Computed values

At the r2SCAN on HSE06 geometries level, the O_i–Ti_Si center in 4H-SiC (4H polytype, charge +1, spin 1/2, on the quasi-cubic site of Si, about Cs symmetry, nucleus: C with 1 O at 1.37 Å, 2 Si at 1.84 Å and 1 Ti at 2.35 Å, with the most spin) (remark: in a test radical the isotropic part was over 25% off the all-electron value) shows an isotropic HFCC for ¹³C of 108 MHz and a ¹³C anisotropic hyperfine parameter b (A∥ = a + 2b) of 55.9 MHz.

According to DD-PBE0 on HSE06 geometries, the V_C–V_C center in cubic diamond (C) (charge -1, spin 1/2, about Cs symmetry, nucleus: C with 3 C at 1.50 Å, with the most spin, mean of 2 alike) (remark: may be spin-contaminated) has an isotropic HFCC for ¹³C of 260 MHz, a ¹³C anisotropic hyperfine parameter b (A∥ = a + 2b) of 51.9 MHz and a ∫(ρ↑ − ρ↓) dV over the atom's Voronoi cell of 0.494 electrons.